According to PBEsol, wurtzite Al0.75Sc0.25N with La on 8.33% of the cation sites ((0001) film at -1% biaxial strain, one quasi-random Al32Sc12La4N48 cell, uniform polarization reversal through the layered hexagonal structure) (remark: the same calculation in r2SCAN+rVV10 missed its lab check; real films switch at far lower fields) has an ideal coercive field from the steepest point of the switching energy profile, forward of 29.8 MV/cm and an intrinsic coercive field from the maximum slope of the switching path, backward of 29.1 MV/cm.